Simulation summary

Crystal; Symmetry; Method; Net moment [μB/atom]
TaFePd₄; Cmmm, No. 65; PBEsol; 0.00